Computed values

At the optB88-vdW//rev-vdW-DF2 level, the reaction Rh(EtCp)(CO)2* → Rh(EtCp)(CO)* + CO* on Rh(111) precovered with 10.2 O per nm² (cell cross-section 1.57 nm^2) (remark: the same calculation in rev-vdW-DF2 missed its lab check on clean surfaces' barriers) shows an activation barrier from the adsorbed reactant of 0.25 eV, an energy of the transition state relative to the gas-phase reactant of -2.25 eV and an energy of the transition state less that on the clean surface, both relative to the gas of 1.12 eV. At the DFT-r2SCAN level, a Ga vacancy near the amorphous SiO2/amorphous InGaZnO4 interface (2.6 Å into the a-InGaZnO4 from interface 1) (remark: one site in one model; the glass itself may hold the carrier; includes a wider rearrangement of the stack; the same calculation in HSE06 missed its lab check) shows a transition level above valence band of amorphous InGaZnO4 (-1/-3) of 0.71 eV. At the r2SCAN+rVV10 level, the reaction Zr-O + H2S → Zr-SH + H-O of one molecule with one Zr-O bond in non-crystalline ZrO2 (for cleavage of one 2.01 Å bond selected for a low transition-state energy, where the attacked Zr has 6 O neighbors and the departing O has 3 Zr neighbors, with angles of 99° and 151° to the bond at that O) (remark: a learned potential made the glass; other bonds change too; the highest of 2 saddles; the attacked bond doesn't fully break; a higher saddle may lie on the way) shows a zero-point correction to the transition-state energy (relative to the free gas and the empty glass) of 0.08 eV. At the DFT-r2SCAN level, an interfacial Ge dangling bond (Si₂Ge back-bonds) at SiO2 on unstrained Si0.25Ge0.75(001) (1.4 Å into the Si0.25Ge0.75 from interface 1, total charge 0, reaction: Ge-H → bare Ge + H in a nearby bond) (remark: one path at one site in one model; more than one step, with one saddle converged; the same calculation in HSE06 missed its lab check) shows a forward barrier of 2.15 eV and a reverse barrier of 0.62 eV. At the optB88-vdW//rev-vdW-DF2 level, the reaction Rh(CH2CHCH2)(CO)2* → Rh(CH2CCH2)(CO)2* + H* on Si-terminated MnP-type RhSi(011) (axes b < a < c) precovered with 7.6 I per nm² (1.58 nm² cell) (remark: the same calculation in rev-vdW-DF2 missed its lab check on clean surfaces' barriers; it binds differently on the clean surface) shows an energy of the transition state less that on the clean surface, both relative to the gas of 3.26 eV. At the r2SCAN + one-dimensional multiphonon theory with HSE06 coupling level, Co on In's site in bixbyite In2O3 (Ia-3) (on the In site with 6 O neighbours at a mean 2.18 Å, net spin 1 μB at charge +1 and 2 μB at charge 0, in a metastable form at charge 0) (remark: a lower electronic state was found; other routes probably dominate; depends on where the coupling is taken; such values missed their lab check badly, and real capture can be far faster) shows a direct multiphonon capture cross-section at 300 K (electron capture at charge +1) of 1.6e-15 cm². At the HSE06 on r2SCAN geometries level, an interstitial Rh atom in sp²-bonded a-BN (EF − E_VBM = Eg/2) (remark: not checked against measurements; the glass is a bond-switching model; no lower charge was tried; the guest binds to a flaw of the glass in some cells) shows a most stable charge state of 0.00 e. According to HSE06 on r2SCAN+rVV10 geometries, Zn/Ti co-doped rocksalt Al0.67Sc0.33N with 8.33% Zn and 8.33% Ti on the cation sites (fully relaxed, single Al24Sc16Ti4Zn4N48 SQS) (remark: not checked against measurements) has a highest filled level relative to the wurtzite phase's (aligned at the anions) of 1.06 eV and a lowest empty level relative to the wurtzite phase's (aligned at the anions) of -0.69 eV. At the HSE06-D3(BJ)//r2SCAN+rVV10 level, the reaction Hf* + F* + SiH4(g) → HfH* + SiH3F(g) at a top Hf atom (originally bonded to 6 F) on (-111) HfF4 surface (1.78 nm^2 surface supercell) (remark: not checked against measurements) shows a reaction energy of the ligand's uptake of 0.84 eV. At the DFT-r2SCAN level, the As interstitial (As_i) in Al7BN8 (#8) (atomically ordered alloy) shows a Bader charge of the As atom (defect charge -3) of -1.57 e. At the r2SCAN+rVV10 level, one N2 molecule in non-crystalline InGaZnO4 (at one cell's bottleneck, in a ring of 4 Ga, 1 In, 1 Zn and 6 O atoms, centred 1.24 Å from the nearest atom of the undisturbed glass, closest contact N to O 2.04 Å, at the transition state) (remark: a learned potential made the glass; bonds of the glass change; a lower path may be missing) shows a harmonic wavenumber of the guest with the glass held still (highest mode) of 2360 cm-1, a harmonic wavenumber of the guest with the glass held still (2nd highest mode) of 380 cm-1, a harmonic wavenumber of the guest with the glass held still (3rd highest mode) of 330 cm-1, a harmonic wavenumber of the guest with the glass held still (4th highest mode) of 220 cm-1 and a harmonic wavenumber of the guest with the glass held still (5th highest mode) of 190 cm-1. According to DFT-HSE06, a complex of a N substitutional on O and a Si substitutional on Al (N_O–Si_Al) in θ-alumina (#12) (charge +1, spin 1/2, on the Al site with 4 O at a mean 1.77 Å and the O site with 3 Al at a mean 1.79 Å, about C1 symmetry, nucleus: O with 3 Al at 1.77 to 1.88 Å, 2.58 Å from the atom with the most spin) has a net p spin on the atom (in its PAW sphere) of 0.056 electrons. At the DFT-PBEsol level, substitutional Mn on the Au site at the 1/2⟨110⟩ edge dislocation in gold (#225) (b = 1/2⟨110⟩, line direction ⟨112⟩, slip plane (111), defect spacing of 10.0 Å along the line) shows a distance from Mn to its nearest atom (at the core) of 2.78 Å, a Löwdin charge of Mn (at the core) of 0.51 e, a Hirshfeld moment of Mn (at the core) of 3.96 μB, a distance of its best site from the core's centre of 6.4 Å and an excess Voronoi volume of its best site in the clean core of -0.7 %. At the DFT-PBEsol level, interstitial Ar in rutile GeO2 (P42/mnm) (in the lowest form on its migration path) (remark: not checked against measurements) shows a relaxation volume (charge 0) of 21.9 Å³. According to PBEsol ΔSCF on r2SCAN+rVV10 geometries, a C atom (bonded to 3 H and C) of intact adsorbed BuNH2 on bare Co(0001) (coverage 1.19 per nm²) (remark: its lab check passed, but had no case like this; the hole is probably overscreened in this small cell) has a core-level C 1s binding energy (from the Fermi level, calibrated to one measured line) of 284.71 eV. At the TASK level, a near-interface O interstitial at Al2O3 on Al0.25Ga0.75N(0001) (0.9 Å into the amorphous Al2O3 from interface 1, the Ga face, (0001), of Al0.25Ga0.75N against Al2O3, bonded to 3 Al at charge +1, bonded to 3 Al at charge -2) (remark: one site in one model; a metastable level in HSE06; the defect moves or rebonds away from this site; the same calculation in HSE06 missed its lab check) shows a transition level above valence band of Al0.25Ga0.75N (0/-1) of 1.10 eV. According to r2SCAN+rVV10, the etch step (*O)2SiF2 + H(g) → (*O)SiHF2 + *O• (H• breaking the Si-O back bond, from the Si side; once the site has reacted with 1 HF) on a-SiO2 (4.1 OH/nm²) (site with one Si initially coordinated to two F (1.57, 1.58 Å) and two O (1.60, 1.61 Å), cleavage of its 1.61 Å bond, 1.45 nm² surface cell) (remark: this method missed its lab check on barriers; a lower path may exist; one patch of a glass that a learned potential made; one site of one small amorphous model; semilocal DFT tends to lower or remove radicals' barriers; the saddle may be that of another motion; the surface is metastable, as it has a lower form) has an activation barrier (from the adsorbed state) of 2.26 eV, a transition-state energy (relative to the separated reactants) of 2.15 eV, a reverse barrier (from an intermediate) of 0.23 eV and an overall barrier (largest rise from any state to a later one) of 2.26 eV. According to PBEsol on HSE06 geometries, a complex of a C substitutional on O and a Mg substitutional on Ga (C_O–Mg_Ga) in beta-gallium oxide (charge +2, spin 1/2, on the O site with 3 Ga at a mean 1.91 Å and the Ga site with 6 O at a mean 2.00 Å, about C1 symmetry, nucleus: O with 1 C at 1.37 Å and 2 Ga at 1.94 to 2.19 Å, 1.37 Å from the atom with the most spin) has an isotropic ¹⁷O hyperfine coupling a of -3.03 MHz, an axial ¹⁷O hyperfine coupling b (A∥ = a + 2b) of -14.1 MHz, a quadrupole coupling eQVzz/h of ¹⁷O of -6.28 MHz and a net spin on the atom (in its Voronoi cell) of 0.084 electrons. According to RPBE on r2SCAN+rVV10 geometries, one V atom on suspended single-layer 1H-WSe2 with one O substituting for Se on the upper side (remark: not checked against measurements; the path crosses beside the opening; from below, a trap on the path costs more to leave; assumes that the spin changes freely) has a barrier to pass through the sheet from where it lands (from above) of 1.31 eV and a barrier to pass through the sheet from where it lands (from below) of 1.12 eV. According to r2SCAN+rVV10, partially F-exchanged GaN(10-10) (1.0 NH2 per nm² replaced by F), originally with one NH2 on each top Ga and one H on each top N (0.99 nm^2 surface supercell) (remark: from a provisional projection) has a mean ICOHP of the intact back bonds to N before the modification (surface Ga bonded to 1 F of the added atoms) of -5.46 eV and a mean ICOHP of the intact back bonds to N after the modification (surface Ga bonded to 1 F of the added atoms) of -5.80 eV. At the DD-PBE0 on r2SCAN+rVV10 geometries level, a rutile TiO2 supercell of 12 formula units containing 1 titanium vacancy and 4 Sb substituting for Ti (lowest-energy configuration found, zero stress, space group Pmm2) (remark: not checked against measurements; the rutile cell can't hold a distortion that may lower it) shows a theoretical band gap of 3.49 eV. According to rev-vdW-DF2, the transition state for diffusion of H into the Mo(111) surface (1.9 H atoms/nm², between its most stable site on the surface and that up to 2.15 Å deep) (remark: run without spin, though it may be magnetic) has a largest displacement of a host atom of 0.21 Å and a strain energy of the host lattice of 0.37 eV. According to optB86b-vdW on r2SCAN geometries, vacancy-mediated Rh diffusion in Ta2AlC (#194) (substitutional on the Al site, paired with V_Al) (remark: the same calculation in r2SCAN missed its lab check) has an activation energy of diffusion at a fixed vacancy concentration of 0.85 eV. According to optB88-vdW//rev-vdW-DF2, AlH(CH3) adsorbed on Al-terminated RuAl(100) precovered with 6.5 CH3 per nm² (1.07 nm² cell) (remark: the same calculation in rev-vdW-DF2 missed its lab check on clean surfaces) has a formation energy (against Al(s) and CH4(g)) of 0.38 eV and a change in adsorption energy from the clean surface (positive if weaker) of 0.33 eV.